{"formula": "SiGe (F-43m) with a substitutional gallium concentration of 1.5×10²¹ cm⁻³ (6.25% of the silicon sublattice)", "case": "periodically doped ordered alloy, neutral impurities, r2SCAN cell parameters from before doping", "xc": "DFT (r2SCAN)", "remark": "not checked against measurements", "change in Fermi level penetration into the valence band caused by the spin–orbit interaction (undoped host, rigid-band model, matched hole concentration) [eV]": 0.056}
{"formula": "Hf-substituted β-Ga2O3 (C2/m, Hf on Ga sites, Hf/(Hf+Ga) = 4.17 at.%, 1.6×10²¹ cm⁻³)", "case": "periodic array of neutral dopants, site beside 6 O, at the undoped r2SCAN lattice, site symmetry m", "xc": "DFT (r2SCAN)", "remark": "not checked against measurements", "SOC-induced change in E_F − E_CBM (undoped host, rigid-band approximation, same electron concentration) [eV]": 0.000}